Calculated properties

MACE-MPA-0 (machine-learned potential) predicts that HfRuTiN3 [P3m1] (remark: without LO-TO splitting) has an ω_max(Γ) of 397 cm-1.
PW91 gives Sc2MnS4Cl2 [I4/mmm] (applied [110]–[001] shear of +0.75%) a net magnetic moment μ of 0.3 μB per atom.
revPBE predicts that Mg3SSe2 [P3m1] (-1.5% strain along [11-20], no Poisson relaxation) has a calculated minimum vertical band gap of 2.618 eV.
DFT (PBEsol) gives ordered Mg0.5Cd0.5CuO2 [Pm] (applied [010]–[100] shear of +1.2%) a nearest-neighbor distance averaged over all atoms of 1.968 angstrom, a minimum distance from Mg to its nearest neighbors of 1.975 angstrom and a maximum distance from Mg to its first-shell neighbors of 1.995 angstrom.
DFT-LDA predicts that SbVS4 [P6_3/mmc] ((0001)-layered antiferromagnetic order) (remark: doubtful: it includes the strain energy of another functional's geometry) has an energy difference E − EFM (reference initialized as FM) of 1.80 meV per V atom.
DFT (PBE) gives LiAgCl2 [P4/mmm] (remark: without LO-TO splitting) an ω_max(Γ) of 188 cm-1.
DFT (PBEsol) gives ordered Sc0.5Al0.5N [P3m1] a lowest optical phonon frequency at Γ (imaginary shown as negative) of 207.4 cm-1, an average high-frequency dielectric constant of 5.936, a direction-averaged n(0) of 2.436 and a signed birefringence (nε − nω) of -0.002.
As measured, Sb (R-3m) has a density of 6.7 g/cm³ (cast) and a = 4.3, c = 11.252 Å (A7, alpha-arsenic type). DFT (PBE) gives rhombohedral Sb a density of 6.361 g/cm3, a nearest-neighbor distance averaged over all atoms of 2.954 angstrom, a lattice parameter a of 4.377 angstrom, a c-axis length of 11.49 angstrom and a mean bond length between the Sb site and its 3 nearest neighbours of 2.954 angstrom.
When SiC (2H, P63mc) at ambient pressure is measured, the band gap is 3.2 eV. GW (G0W0@PBE) gives 2H-SiC (at p = 10 GPa) a calculated electronic band gap of 3.1 eV.
TPSS gives CuInSn2O6 [Amm2] (remark: doubtful: it includes the strain energy of another functional's geometry) a formation enthalpy of -1.1 eV/atom.
PBE+D4 predicts that CaCdAsI [Pmm2] (uniaxially strained by +2% along [001]) has an average volume per atom of 38 Å3/atom.
DFT-LDA gives a sheet of Ti2SSe3 (on the lattice of Sn2SSe3) an electron affinity χ of 5.5 eV.
RPBE gives TaNbCN [P3m1] (remark: doubtful: it includes the strain energy of another functional's geometry) a formation enthalpy of -0.7 eV/atom.
r2SCAN meta-GGA predicts that Ti2CuAl [Cmmm] has a maximum distance from Ti to its first-shell neighbors of 2.894 angstrom.
DFT (PBEsol) predicts that ScTaB2 [Pmn2_1] (uniaxially strained by -1.5% along [010]) has a lattice parameter a of 3.143 angstrom, a length of lattice vector b of 6.334 angstrom, a c-axis length of 4.721 angstrom, a density of 8.745 g/cm3, a nearest-neighbor distance averaged over all atoms of 2.137 angstrom and a minimum distance from Ta to its nearest neighbors of 2.370 angstrom.
r2SCAN meta-GGA predicts that LiAuSb [P-43m] has a density of 8.127 g/cm3, a nearest-neighbor distance averaged over all atoms of 2.777 angstrom and a lattice parameter a of 6.433 angstrom.
DFT-LDA gives AgCuAl3 [Cm] (+1.6% uniaxial strain along [100]) a D(E) averaged from about 0.2 eV below to about 0.2 eV above EF of 0.316 states/eV per atom, a total energy per atom referenced to zero strain of 1.256 meV/atom and a stress along the uniaxial loading direction (positive for tension) of 1.436 GPa.
DFT (PBEsol) predicts that ordered Sn0.25Si0.75C [Amm2] (uniaxially strained by +1.6% along [100]) has a maximum distance from Sn to its first-shell neighbors of 2.111 angstrom and a mean transverse normal strain of -0.295 %.
DFT (PBEsol) gives ordered Ba0.5Sr0.5RuO3 [Amm2] (uniaxially strained by +0.8% along [100]) an average volume per atom of 13 Å3/atom.
DFT-LDA gives cotunnite (PbCl2) a directional harmonic mean hole mass ⟨1/mh*⟩⁻¹ of 2.027 mₑ.
r2SCAN meta-GGA gives In2Al3NAs4 [R3m] a calculated electronic band gap of 0.0 eV.
Experimentally, unstrained InP (sphalerite, F-43m) has a band gap of 1.35 eV (at Γ). DFT-LDA gives zinc-blende InP [F-43m] (uniaxially strained by +1.5% along [110]) a calculated electronic band gap of 0.5 eV.
PET-MAD-S 1.6 (machine-learned potential) gives Nb6AsP5 [Cm] a lowest optical phonon frequency at Γ (imaginary shown as negative) of 121.1 cm-1.
DFT (PBE) gives LiSbTi2S6 [R3] (uniaxially strained by -0.75% along [0001]) a lattice parameter a of 6.294 angstrom, a c-axis length of 17.70 angstrom, a density of 3.418 g/cm3, a nearest-neighbor distance averaged over all atoms of 2.428 angstrom, a minimum distance from S to its nearest neighbors of 2.381 angstrom and a maximum distance from S to its first-shell neighbors of 2.753 angstrom.